[r2SCANh] NbLu₂LiO₆ (#146): mean atomic volume = 12.5 A^3/atom
[r2SCAN+rVV10] laurionite-type SrOHI: mean atomic volume = 21.7 A^3/atom